Computed values

Crystal & Space group & Case & Theory & Remark & Change in relaxed cleavage energy per palladium atom (energy of segregation from the crystal to the cleaved surface, negative means embrittlement) [eV] & Relative shift of the relaxed separation work from the pure-crystal value [%] \\
\hline
Cu & Fm-3m & (111) cleavage through a layer of substitutional Pd on Cu sites, 4.52 Pd atoms/nm² (1 per 4 primitive surface cells), charge-neutral supercell, cleaved between atomic layers 2.06 Å apart & r2SCAN & this method missed its lab check & -0.14 & -3.3 \\